Simulation summary

interstitial H near the interface of pseudomorphic Ge on Si(001) (d = 7.3 Å into Ge from interface 1, 2-fold Ge coordination for q = +1, 1-fold for q = -1) was studied in DFT-HSE06 (remark: one site in one model; this method missed its lab check; includes rebonding), where its configuration-coordinate difference ΔQ between the +1 and -1 charge states equals 9.0 amu^½ Å.
Within DFT-r2SCAN, Zn_i near the a-HfO2/a-In3GaZn2O8 interface (2.9 Å into the amorphous HfO2 from interface 2, bonded to 5 O at charge +2, Fermi level at the VBM of amorphous In3GaZn2O8, against hcp Zn) (remark: one site in one model; not checked against measurements) is found to have a formation energy of the +2 charge state of -3.64 eV.
A C atom (in C10H14CuO4; bonded to 3 H and C; one of 4 alike) of the adsorbed product of the step Cu(acac)2 → Cu(acac)* + acac* on pristine Cu(111) (coverage = 1.14/nm2) was studied in r2SCAN ΔSCF on r2SCAN+rVV10 geometries (remark: not checked against measurements; the product may have lower forms), where its carbon 1s chemical shift (initial-state part, relative to carbon bonded to 4 H in CH4 vapour, after adding the work function of the surface without adsorbates) equals 1.50 eV.
An Os(Hf) center in baddeleyite-type HfO2 (charge -1, spin 1/2, about C1 symmetry, nucleus: Os with 6 O at 2.01 to 2.21 Å, part of the defect and with the most spin) was studied in PBEsol on HSE06 geometries, where its Voronoi spin population of the atom equals 0.768 electrons.